crystal & space group & system & functional & remark & isotropic ²⁹Si hyperfine coupling a [MHz] & axial ²⁹Si hyperfine coupling b (A∥ = a + 2b) [MHz] \\
\hline
diamond cubic Si & Fd-3m & C on Si's site next to S on Si's site, charge +1, spin 1/2, about C3v symmetry, nucleus: Si with 4 Si at 2.35 to 2.37 Å, 3.37 Å from the atom with the most spin, mean of 3 alike & PBEsol on HSE06 geometries & sensitive to the k-mesh; rough, as it's sensitive to the k-mesh; the isotropic part lacks core polarization & -14.1 & -3.73 \\
4H-silicon carbide & - & defect pair of fluorine incorporated on the carbon sublattice and nitrogen incorporated on the carbon sublattice, 4H polytype, charge +1, spin 1/2, on the hexagonal site of C and the quasi-cubic site of C, about C1 symmetry, nucleus: Si with 3 C at 1.87 to 1.98 Å, 3.21 Å from the atom with the most spin & HSE & this charge is never the stable one; rough, as it's sensitive to the k-mesh; the isotropic part lacks core polarization & -117 & -10.4 \\
beta-silicon nitride & - & antisite silicon on the nitrogen sublattice, charge +2, spin 1/2, on the N site with 3 Si at a mean 1.73 Å, about C1 symmetry, nucleus: Si with 3 N at 1.70 to 1.72 Å and 1 Si at 2.22 Å, 2.22 Å from the atom with the most spin & PBEsol on HSE06 geometries & the isotropic part lacks core polarization & -16.1 & -4.23 \\
alpha-quartz silica & - & defect pair of aluminum incorporated on the silicon sublattice and boron incorporated on the silicon sublattice, charge -1, spin 1/2, about C1 symmetry, nucleus: Si with 4 O at 1.59 to 1.63 Å, 3.24 Å from the atom with the most spin & DD-PBE0 on HSE06 geometries & HSE06, which gave the structure, may spread the hole too far; the isotropic part lacks core polarization & 1.87 & -0.40 \\